Computed values

Q: What does r2SCAN give for cubic RhBaCsF6 (F-43m)?
A: The number of electrons in occupied 5p states per Cs atom is 5.9, the normalized first moment of the occupied Cs 5p projected density of states about the VBM is -6.15 eV, the number of electrons in occupied 5p states per Ba atom is 6.0, the normalized first moment of the occupied Ba 5p projected density of states about the VBM is -11.94 eV, the number of electrons in occupied 4d states per Rh atom is 7.1 and the normalized first moment of the occupied Rh 4d projected density of states about the VBM is -1.87 eV.